Q: What does r2SCAN+rVV10 give for Be$_3$S$_4$Tl$_2$ (space group C222)?
A: The E$_{form}$ is -0.87 eV/atom.

Q: What does r2SCAN+U give for AlU3O6(OH)6 (space group R-3)?
A: The K$_0$ is 45 GPa.